Within r2SCAN, triclinic Ti₁₃La₂Se₁₂ [P1, no. 1] (intermediate pair configuration) is found to have a minimum La–La separation of 3.842 angstrom.